First-principles data

Rb2OsO4 (P63/mcm) | DFT-r2SCAN | net magnetic moment μ: 0.29 μ_B/atom
Br1 I2 Pd1 (No. 12) | r2SCAN+rVV10 | net magnetic moment μ: 0.00 μ_B/atom
PtAl (I4/m) | DFT-r2SCAN | net magnetic moment μ: 0.00 μ_B/atom
lithium strontium aluminum oxide LiSr₂AlO₄ (No. 11) | DFT-PBE | net magnetic moment μ: 0.00 μ_B/atom
Fe1 Na1 O1 Se1 (No. 33) | DFT-r2SCAN | net magnetic moment μ: 0.00 μ_B/atom
GdTaRu4Si3 (P4/nmm) | DFT-r2SCAN | net magnetic moment μ: 0.00 μ_B/atom
USi (uranium monosilicide) (No. 62) | DFT-PBE | net magnetic moment μ: 0.00 μ_B/atom
RbKPbBr4 (Imma) | DFT-r2SCAN | net magnetic moment μ: 0.00 μ_B/atom
Na8Se3S (R-3m) | DFT-r2SCAN | net magnetic moment μ: 0.00 μ_B/atom
BaSc2F8 (Cmmm) | DFT-r2SCAN | net magnetic moment μ: 0.00 μ_B/atom
ScFe6Co6 (R-3m) | DFT-r2SCAN | net magnetic moment μ: 2.07 μ_B/atom
chalcopyrite lithium gallium telluride | r2SCAN+D4 | net magnetic moment μ: 0.00 μ_B/atom
Sc3P2 (Pnma) | DFT-r2SCAN | net magnetic moment μ: 0.00 μ_B/atom
potassium gold iodide KAuI₃ (No. 139) | r2SCAN+rVV10 | net magnetic moment μ: 0.00 μ_B/atom
Sc3Pt4Ge4 (Immm) | DFT-r2SCAN | net magnetic moment μ: 0.00 μ_B/atom
MnSbO4 (I41/a) | HSE06+D3 | net magnetic moment μ: 0.67 μ_B/atom